Simulation summary

* Te2Se [C2], (100) surface, 7.2 Å film: LDA+SOC (remark: doubtful: it includes the strain energy of another functional's geometry) surface energy 0.30 J/m²
* (101) CoNiSi4 surface [P4/mmm, tetragonal], 12.3 Å thick film: revPBE (remark: doubtful: it includes the strain energy of another functional's geometry) surface energy 1.19 J/m²
* (11-20) TaSiC2 surface [R3m, rhombohedral], 8.0 Å thick film: MACE-MPA-0 (machine-learned potential) surface energy 1.69 J/m²
* (11-20) LaTiAl4 surface [P6/mmm, hexagonal], 6.7 Å thick film: DFT-PBE (remark: doubtful: it includes the strain energy of another functional's geometry) surface energy 1.11 J/m²
* (110) TiTaGe2Si2 surface [F222, orthorhombic], 8.5 Å thick film: DFT-PBEsol surface energy 2.34 J/m²
* (11-20) TaHgS2 surface [R-3m, rhombohedral], 6.6 Å thick film: DFT-PBEsol surface energy 0.64 J/m²
* (100) MoCo2B4 surface [Immm, orthorhombic], 7.6 Å thick film: DFT (LDA) surface energy 3.62 J/m²
* (101) bismuth oxytelluride surface [I4/mmm, tetragonal], 3.8 Å thick film: PBE+D4 (remark: doubtful: it includes the strain energy of another functional's geometry) surface energy 0.64 J/m²
* (100) CaBe2Ge2 surface [P4/nmm, tetragonal], 8.1 Å thick film: DFT (LDA) (remark: doubtful: it includes the strain energy of another functional's geometry) surface energy 1.16 J/m²
* (010) PtNiSi2 surface [Pmc21, orthorhombic], 11.6 Å thick film: DFT-PBEsol surface energy 2.33 J/m²
* alpha-MoSi2 [I4/mmm], (001) surface, 15.7 Å film: PET-OMat-S (machine-learned potential) surface energy 2.12 J/m²
* (111) lanthanum hexaboride surface [Pm-3m, cubic], 7.2 Å thick film: PW91 (remark: doubtful: it includes the strain energy of another functional's geometry) surface energy 1.57 J/m²